DFT results

According to HSE06-D3(BJ)//r2SCAN+rVV10, HfCl4 adsorbed on a full inhibitor layer of aniline (bound by aniline → aniline*; 3.3 per nm²) on F-terminated amorphous HfO₂ (6.7 F nm⁻²) (A = 1.19 nm² per cell) (remark: not checked against measurements; one patch of a glass that a learned potential made; the slab has a lower form) has a molecular adsorption energy (negative if bound) of -0.68 eV.
According to optB88-vdW//r2SCAN+rVV10, bis(cyclopentadienyl)dimethylhafnium adsorbed on a full inhibitor layer of aniline (bound by aniline → C6H6N* + ½ H2; 2.7 per nm²) on bare (110) face of tungsten (A = 1.48 nm² per cell) (remark: not checked against measurements; its electronic state is in doubt) has a molecular adsorption energy (negative if bound) of -0.96 eV.